crystal; space group; theory; remark; ΔHf [eV per atom]
312 MAX phase Ti3C2Ge; -; GGA-PBEsol; -; -0.95
orthorhombic AlCoCuNi; Pmmm, No. 47; r²SCAN; -; -0.22
cubic Cu2P; Fm-3m, No. 225; HSE06; -; -0.09
α-silver gallate; -; MACE-MPA-0 (machine-learned potential); -; -1.37
tetragonal AlZr2Sn; I4/mmm, No. 139; MACE-MPA-0 (machine-learned potential); -; -0.43
tetragonal Ti4CuGa; I422, No. 97; TM; doubtful: it includes the strain energy of another functional's geometry; -0.18
orthorhombic Ga2Sb4N3As3; Pmm2, No. 25; HSE06; -; 0.50
hexagonal scandium monoselenide; P63mc, No. 186; GGA-PBEsol; -; -1.19
orthorhombic WCo2; Immm, No. 71; PET-OMat-S (machine-learned potential); -; 0.04
rhombohedral MgY4Zn2Al; R-3m, No. 166; PET-OMAD-S (machine-learned potential); -; -0.30
trigonal SrSnP2O8; P-3, No. 147; BLYP; -; -2.35
orthorhombic GaAl3AsSb3; Amm2, No. 38; r2SCAN+D3(BJ); doubtful: it includes the strain energy of another functional's geometry; -0.27
tetragonal Zn5S4Te; I-4m2, No. 119; SevenNet-0 (machine-learned potential); -; -0.71
monoclinic KMgCuSe2; P2/c, No. 13; r2SCAN+SOC; -; -1.07
MgHg3O4; I4/mmm; MACE-MPA-0 (machine-learned potential); -; -0.86
monoclinic BaSr5Ga6; Cm, No. 8; GGA-PBEsol; -; -0.41
tetragonal Sc6CoIr3Sn2; I4mm, No. 107; GGA-PBEsol; -; -0.78
trigonal Ge3S2Se3Te; P3m1, No. 156; GGA-PBEsol; doubtful: it includes the strain energy of another functional's geometry; -0.12
GeBiTe3; R-3; PBEsol+D3(BJ); -; -0.12
orthorhombic Mg3GeO; Imma, No. 74; LDA; -; -1.09
rhombohedral barium fluorogermanate; R-3m, No. 166; PET-MAD-S 1.6 (machine-learned potential); -; -3.40
orthorhombic HfTaW4; Cmmm, No. 65; r²SCAN; -; -0.03
cubic ZrVW4; F-43m, No. 216; PET-OMAD-S (machine-learned potential); -; 0.14
trigonal ZrSiCSn; P3m1, No. 156; r²SCAN; -; 0.45
triclinic Ru3As10P2; P-1, No. 2; GGA-PBEsol; -; -0.22
tetragonal TiZrTa2Si2; I4mm, No. 107; r2SCAN+SOC; -; -0.65
trigonal Nb3Sn2S5Se5; P3m1, No. 156; rVV10; -; -0.68
rhombohedral Ti2PtN; R-3m, No. 166; PET-OMat-S (machine-learned potential); -; -1.30
tetragonal Ti4Cu; I4/mmm, No. 139; HSE06; -; -0.01
MoRh2Zn; P4/mmm; r²SCAN; -; -0.34
cubic Y3AlN; Pm-3m, No. 221; HSE06; -; -1.04
cubic Au4InPd7; P-43m, No. 215; rSCAN; -; 0.19